Simulation summary

- aqueous-phase Si–C scission by OH⁻ in the SiF3-CH(SiH3)2 cluster model of SiC or SiCO, plus 3 explicit H2O, etchant conc. 1 M, proceeding associatively: DLPNO-CCSD(T)/CBS//B3LYP-D4 plus ωB97M-V/SMD solvation (remark: this method missed its lab check; no saddle was found, so a constrained structure stands in for it) Gibbs free energy of the first transition state (Si-O bond formation) relative to the separated reactants at 25 °C 43.3 kJ/mol
- F_O in low-density a-InGaZnO4 (4.75 g/cm³), O site coordinated by one Ga (1.88 Å), one Zn (2.01 Å) and two In (2.26, 2.45 Å) in the pristine host: r2SCAN (remark: a learned potential made the glass; not checked against measurements; one site in one model) incorporation energy of ½F2 into the O vacancy (initial charge 0, final charge +1, Fermi energy at the CBM, negative if exothermic) -4.86 eV, incorporation energy of ½F2 into the O vacancy (initial charge +2, final charge +1, Fermi energy at the CBM, negative if exothermic) -4.62 eV
- interstitial H atom in the vicinity of the a-HfO2/a-Al2O3 interface, amorphous Al2O3 layer, 0.8 Å away from interface 2, bonded to 1 oxygen when the charge is +1 and to 2 hafnium when it is -1, Fermi level at the top of the valence band of amorphous HfO2, with respect to H2 molecules: HISS (remark: one site in one model; its depth differs with its charge; not checked against measurements) E_form(q = +1) -3.50 eV
- wurtzite-phase ZnO in which selenium occupies 4.17% of the anion positions, no external stress, supercell composition Zn48O46Se2: PBEsol (remark: not checked against measurements) ε_⊥(0) relative to c at fixed strain 10.41, static k value along c at fixed strain 11.52
- a-InGaZnO (In:Ga:Zn = 4:2:3), Ga atom (neighbours O at 1.81, 1.86 and 1.92 Å; nearest metal In at 2.92 Å; 1.68 Å from the defect) with the most spin in its sphere at an O vacancy (charge +1; the missing O was bonded to 1 In, 1 Ga and 1 Zn; nearest metals Ga at 1.7 Å, Zn at 1.9 Å, In at 2.1 Å, In at 3.2 Å and Ga at 3.3 Å): r2SCAN (remark: a learned potential made the glass; this form is never the stable one in HSE06) s-orbital spin population in the atom's PAW sphere 0.114 electrons, p-orbital spin population in the atom's PAW sphere 0.113 electrons, on-site d spin population (PAW sphere) 0.003 electrons
- elementary step CH3CN* → CH2CN* + H* at the Al/Co-terminated (110) surface of CoAl: harmonic transition-state theory on rev-vdW-DF2 (remark: this method missed its lab check on barriers) log10 of the forward rate constant in s⁻¹ at 200 °C -0.7, log10 of the forward rate constant in s⁻¹ at 300 °C 1.7, log10 of the forward rate constant in s⁻¹ at 400 °C 3.4, log10 of the reverse rate coefficient in s⁻¹ per surface site at 300 °C, for unit coverages of the reacting species 3.8, log₁₀ of the surface reaction probability per collision from the gas phase at 300 °C 0.0
- hydroxylated monoclinic ZrO2(-111) with 4.5 bridging OH nm⁻², reaction O-[C3H9Si]* + Hf(NMe2)4 → O-Hf(NMe2)3* + [C3H9Si]NMe2 (Hf(NMe2)4 = tetrakis(dimethylamido)hafnium) at a full inhibitor layer of (dimethylamino)trimethylsilane (bound by SiMe3(NMe2) + H* → SiC3H9* + C2H7N; 3.0 per nm²), less one molecule per cell,, cell footprint 1.33 nm²: r²SCAN+rVV10 (remark: not checked against measurements) reaction energy before product desorption, relative to the separated reactants -0.06 eV
- gas-phase dissociation InCl2(Me-amd)⁺ → InCl2⁺ + Me-amd, Me-amd: N,N'-dimethylacetamidinato: ωB97M-V//ωB97X-D3(BJ) (remark: not checked against measurements) fragmentation energy at 0 K 3.52 eV
- [V(H2O)6]³⁺ + NH3 ⇌ [V(NH3)(H2O)5]³⁺ + H2O in water: r²SCAN-D4/SMD//B3LYP-D4 with 12 explicit outer waters (remark: the same calculation in ωB97M-V/SMD missed its lab check; the method's mean absolute error on like measurements is 1.9 log units) log stability constant (log₁₀ K) at 25 °C 2.3
- dicobalt hexacarbonyl tert-butylacetylene adsorbed on hydroxylated monoclinic HfO2(-111), with 2.3 terminal OH and 2.3 bridging OH per nm², molecular adsorption, coverage 0.76 nm⁻²: r²SCAN+rVV10 shortest O(adsorbate)-Hf(surface) bond length 2.62 Å, largest change in Co-C bond length on adsorption 0.017 Å, largest change in C-O bond length on adsorption 0.010 Å
- α-quartz SiO2 (space group P3221), Al on Si's site, charge 0, spin 1/2, about C1 symmetry, nucleus: Si with 4 O at 1.60 to 1.62 Å, 3.56 Å from the atom with the most spin: DD-PBE0 on HSE06 geometries (remark: HSE06, which gave the structure, may spread the hole too far) Voronoi spin population of the atom 0.000 electrons
- Y5Ge3 (space group P6_3/mcm), crystal structure from r2SCAN: PBEsol + Boltzmann transport with a constant mean free path (remark: the same calculation in r2SCAN missed its lab check) Hall carrier concentration n_H at 295 K (from the magnitude of the mean R_H) 0.388 ×10²² cm⁻³, carrier Hall mobility normalised to a mean free path of 1 nm at 295 K 3.84 cm² V⁻¹ s⁻¹
- isolated He⁰–Pt⁰ atom pair, lowest-energy electronic solution found, vs. two non-interacting atoms: scalar-relativistic MP2 (remark: not checked against measurements) energy relative to the separated atoms at R = 0.1 Å 9523.7 eV, energy relative to the separated atoms at R = 0.125 Å 6490.4 eV, energy relative to the separated atoms at R = 0.15 Å 4618.5 eV, energy relative to the separated atoms at R = 0.2 Å 2551.5 eV, energy relative to the separated atoms at R = 0.25 Å 1555.3 eV, energy relative to the separated atoms at R = 0.3 Å 1020.3 eV
- the reaction cyclo[CCHCHCHCHCH]* → cyclo[CCCHCHCHCH]* + H* on Ir(211): optB88-vdW//rev-vdW-DF2 (remark: not checked against measurements) energy of reaction with all species adsorbed separately -0.01 eV
- TiC (space group Fm-3m), diffusion of interstitial H: r²SCAN+rVV10 on rescaled r²SCAN geometries (remark: not checked against measurements) activation barrier for 3D migration neglecting zero-point vibrational energy 0.56 eV, activation energy for three-dimensional migration including r2SCAN zero-point energy 0.35 eV
- vacancy-compensated Be-doped Pca2₁ HfO2, Be on 3.12% of cation sites and vacancies on 1.56% of O sites, unstressed, one Hf31BeO63 special quasi-random structure, single-domain, long axis labelled 1, positive 3 along the polarization relative to the fluorite parent phase: r²SCAN+rVV10 (remark: not checked against measurements) piezoelectric stress coefficient e33 -1.63 C/m², piezoelectric stress coefficient e31 -1.54 C/m², piezoelectric stress coefficient e32 -1.46 C/m², piezoelectric stress coefficient e15 -0.18 C/m², piezoelectric stress coefficient e24 0.56 C/m²